Simulation summary

Crystal; Space group; Functional; Result
Ba3ScAl2O9; P-3m1; DFT-r2SCAN; formation enthalpy -2.9 eV/atom
CsRb2ReO4; I-42m; MACE-MPA-0 (machine-learned potential); lowest optical-branch frequency at the BZ center (negative for an imaginary mode) 46.16 cm^-1